Computed values

HISS predicts that Ba2Ga7Sn (P-4m2) (remark: doubtful) has a density of states within about 0.4 eV of the Fermi level of 0.241 states/eV per atom.